[PBEsol] trigonal K₂CuCoH₆ (P3̄m1): lowest zone-centre optic mode frequency (negative when imaginary) = 78.86 cm^-1